First-principles data

According to DFT-r2SCAN, ScCo6Si6 (space group P6/mmm) has a Sc 3d contribution to N(EF) in states per eV per Sc atom of 0.36, a Co 3d contribution to N(EF) in states per eV per Co atom of 0.40 and a Si 3p contribution to N(EF) in states per eV per Si atom of 0.12. According to DFT-r2SCAN, La2Ga5Al3 (space group Ibam) has a 450 nm reflectance of 63 %, a 550 nm reflectance of 62 %, a 633 nm reflectance of 63 % and a 650 nm reflectance of 64 %.